Calculated properties

ordered In4Se0.5S2.5 in P2/m, no. 10 by r2SCAN+D4 => directionally averaged hole effective mass (harmonic mean) 0.306 m_0
wurtzite AlAs in P63mc, (10-10) surface, 6.9 Å film by SCAN => EA 3.81 eV [observed: AlAs (F-43m): electron affinity 3.5 eV (approximate value)]
pyrite-type palladium diantimonide(001) surface, 12.9 Å thick film by rev-vdW-DF2 => density of electronic states g(E) within roughly 0.2 eV on either side of the Fermi level 0.298 states/eV per atom
BP (boron phosphide), (110) film, about 10 Å thick, with arsenic in place of the outermost phosphorus by HSE06@PBE => IP 5.60 eV
ordered PbTe0.5S0.5 in R-3m, no. 166 by HSEsol => calculated minimum direct band gap 0.831 eV
VTiO4(010) surface in Pc, no. 7, 9.1 Å thick film by r2SCAN => maximum spin magnetic moment on a single atom 1.190 μ_B
GeSe2 (germanium diselenide) in P3_121, no. 152 by TASK => calculated energy band gap 1.66 eV [observed: GeSe2 (amorphous): optical gap 2.2 eV (optical absorption)]
RuOsB4(110) surface in Pmm2, no. 25, 9.7 Å thick film by PBE => density of electronic states g(E) within roughly 0.2 eV on either side of the Fermi level 0.312 states/eV per atom